First-principles data

DD-RSH-CAM run on CuAu-ordered GaAlAs2 (P-4m2), interstitial Si, an ordered alloy finished: distance from the Si atom to its nearest neighbour, Ga (charge +2) = 2.65 Å, distance from the Si atom to its nearest neighbour, As (charge 0) = 2.38 Å
HSE06 run on 3C-GaP, Si-for-P substitution (Si_P) finished: distance from the Si atom to its nearest neighbour, Ga (charge 0) = 2.35 Å, displacement of the Si atom from the lattice site (charge 0) = 0.03 Å
DD-RSH-CAM run on zinc-blende GaSb, interstitial Si (Si_i) finished: distance from the Si atom to its nearest neighbour, Ga (charge +2) = 2.74 Å, distance from the Si atom to its nearest neighbour, Ga (charge 0) = 2.52 Å, distance from the Si atom to its nearest neighbour, Ga (charge -1) = 2.35 Å
r2SCAN run on ordered Ga0.125Al0.875N (Cm, No. 8), Si-for-N substitution (Si_N), ordered alloy structure, 2a position with a local environment of 3 Al and 1 Ga, site–neighbour distances averaging 1.91 Å (remark: this charge state isn't settled) finished: distance from the Si atom to its nearest neighbour, Ga (charge 0) = 2.20 Å, displacement of the Si atom from the lattice site (charge 0) = 0.08 Å, distance from the Si atom to its nearest neighbour, Ga (charge -1) = 2.18 Å, displacement of the Si atom from the lattice site (charge -1) = 0.03 Å